First-principles data

When Ni(CH2CHCH2)2* decomposition to Ni(CH2CHCH2)(CH2CHCH)* + H* over Al/Ni-terminated NiAl(110) with 22.4 atoms/nm² of predeposited nickel (0.94 nm² cell) is calculated with RPBE//rev-vdW-DF2 (remark: the surface itself rearranges; the layer rearranges into a higher form than its reference, and a lower one may exist; an adsorbed state may be short-lived), the intrinsic activation energy of the surface step, from the adsorbed reactant is 1.32 eV. When the reaction Rh(hfac)(CO)2* → Rh(CO)2* + hfac* on Rh(211) precovered with 1.1 hfac per nm² (1.78 nm² cell, hfac: hexafluoroacetylacetonate) is calculated with r2SCAN+rVV10//rev-vdW-DF2 (remark: the same calculation in rev-vdW-DF2 missed its lab check on clean surfaces' barriers; DFT didn't follow the whole path; the slab's lower magnetic state isn't used), the intrinsic activation energy of the surface step, from the adsorbed reactant is 1.81 eV and the E_a,app (from the gas-phase reactant) is -2.52 eV.